Crystal; Symmetry; Functional; Heat of formation [eV per atom]
Ti2ZnB2; P4/mbm; r²SCAN; -0.66